Simulation summary

We ran r2SCAN meta-GGA on a (110)-oriented surface of CN4VZr4 [I4mm, No. 107] (9.0 Å thick) and found that its work function is 2.44 eV.